[DFT (r2SCAN)] cubic CrGa4(321) surface in Im-3m, no spin: surface energy σ = 1.61 J m-2
[DFT (r2SCAN)] tetragonal ZrTi2Ge(101) surface in P42/n: surface energy σ = 1.85 J m-2
[DFT (r2SCAN)] rhombohedral Ba3Ga4O9(0001) surface in R-3m (remark: perhaps lowered by a distortion): surface energy σ = 1.05 J m-2
[DFT (r2SCAN)] tetragonal RuAl4(001) surface in P-421c: surface energy σ = 1.55 J m-2
[DFT (r2SCAN)] tetragonal Cu16InB15Se32(102) surface in I-4: surface energy σ = 0.35 J m-2
[DFT (r2SCAN)] orthorhombic Ti2AlSi3(111) surface in Amm2: surface energy σ = 1.84 J m-2
[r2SCAN+rVV10] Cd2Si2SbAs3 in C2, (001) surface (remark: may be polar): surface energy σ = 0.87 J m-2
[r2SCAN+rVV10] Sr2Cr3As2O2 in I4/mmm, (103) surface (remark: perhaps lowered by a distortion): surface energy σ = 1.27 J m-2
[DFT (r2SCAN)] double perovskite Sr2ZnMoO6(112) surface in I4/m: surface energy σ = 1.02 J m-2
[r2SCAN+rVV10] trigonal CaMg2As2(10-11) surface in P-3m1: surface energy σ = 0.71 J m-2
[DFT (r2SCAN)] hexagonal MgTa2N3(11-21) surface in P63/mcm: surface energy σ = 2.64 J m-2
[r2SCAN+rVV10] BaGa2I6 in R3, (11-23) surface (remark: perhaps lowered by a distortion): surface energy σ = 0.21 J m-2
[r2SCAN+rVV10] rhombohedral Ba2PdAl(0001) surface in R3m: surface energy σ = 0.29 J m-2
[DFT (r2SCAN)] monoclinic Li16Ta15SbO48(001) surface in Cm: surface energy σ = 1.04 J m-2
[DFT (r2SCAN)] triclinic Ca16FeSi7O32(111) surface in P1: surface energy σ = 0.93 J m-2
[DFT (r2SCAN)] tetragonal Ta4ZnB(221) surface in P4/nbm: surface energy σ = 2.95 J m-2